Simulation summary

crystal & system & method & mean Zr-Cl bond length [Å] & mean Zr-C bond length [Å] & shortest intermolecular C-H contact [Å] & shortest intermolecular H-H contact [Å] & shortest intermolecular Cl-H contact [Å] \\
\hline
solid Zr(C5H5)2(Me)Cl & molecular solid with P21/c symmetry, 4-formula-unit primitive cell, idealized ordered version of a disordered crystal & rev-vdW-DF2 & 2.459 & 2.504 & 2.71 & 2.15 & 2.89 \\